PET-OMAD-S (machine-learned potential) gives orthorhombic VTiW2Se8 (Cmm2) a volume of 20.9 Å³/atom.
PBE predicts that NbRu2 (P6422) (at 4.5 GPa) has a volume of 15.2 Å³/atom.